Simulation summary

When SnTaTi$_6$ in Amm2 is calculated with DFT-r2SCAN, the magnetic moment is 0.00 Bohr magnetons per atom. We ran DFT-r2SCAN on CuNiCo$_2$N in P4/mmm and found that its magnetic moment is 0.75 Bohr magnetons per atom. We ran DFT-r2SCAN on Zn$_3$CuTi$_{12}$ in P4/mmm and found that its magnetic moment is 0.00 Bohr magnetons per atom. When Cs3Cu2SnBr9 in P-3m1 is calculated with r²SCAN+rVV10, the magnetic moment is 0.03 Bohr magnetons per atom. When Ti2Al in Cmcm is calculated with DFT-r2SCAN, the magnetic moment is 0.00 Bohr magnetons per atom. When Al$_3$TaTi$_6$ in P2$_1$/m is calculated with DFT-r2SCAN, the magnetic moment is 0.00 Bohr magnetons per atom. We ran r²SCAN+rVV10 on Na3Pu2SbTe6 in C2/m and found that its magnetic moment is 0.00 Bohr magnetons per atom. We ran DFT-r2SCAN on Pt$_3$Co$_2$Fe$_3$ in Immm and found that its magnetic moment is 1.76 Bohr magnetons per atom. We ran DFT-r2SCAN on AlV$_7$ in R$\bar{3}$m and found that its magnetic moment is 0.08 Bohr magnetons per atom. We ran DFT-r2SCAN on Y4Ni2Ag in Cc and found that its magnetic moment is 0.00 Bohr magnetons per atom. When Ti2CrCo in P4/mmm is calculated with DFT-r2SCAN, the magnetic moment is 0.34 Bohr magnetons per atom. When Ti2RhPtAl2 in P-6m2 is calculated with DFT-r2SCAN, the magnetic moment is 0.05 Bohr magnetons per atom. We ran r²SCAN+rVV10 on NpNaRbBr$_6$ in P$\bar{3}$1c and found that its magnetic moment is 0.33 Bohr magnetons per atom. When CuGd$_3$GeS$_7$ in P6$_3$ is calculated with DFT-r2SCAN, the magnetic moment is 0.58 Bohr magnetons per atom. Experiment gives Fe2N (ζ, Pbcn) a saturation moment per atom of 0.033 μB. We ran DFT-r2SCAN on Fe2N in P-1 and found that its magnetic moment is 1.05 Bohr magnetons per atom. We ran DFT-r2SCAN on GaCrV$_6$ in Pm$\bar{3}$ and found that its magnetic moment is 0.02 Bohr magnetons per atom.